First-principles data

MgPbSSe(11-20) slab (P-6m2), t_film = 10.0 Å | HISS | VBM depth below vacuum: 5.75 eV
SrMgCu2Ga2 (P-3m1), (11-20) surface, 6.4 Å film | hybrid DFT (HSE06) | workfunction: 3.76 eV